First-principles data

At the r2SCAN meta-GGA level, KNaNbCl2Br4 (No. 8) (superlattice with 1/1 periodicity) shows an enthalpy of formation of -1.59 eV atom⁻¹.